Calculated properties

Crystal; Space group; Functional; Remark; Mixing energy relative to LiNbO₃ and KNbO₃ in the R3c structure [meV per atom]
Nb₂LiKO₆; R3, no. 146; r2SCAN; doubtful: the cell and its end members may not have kept one structure; 58.78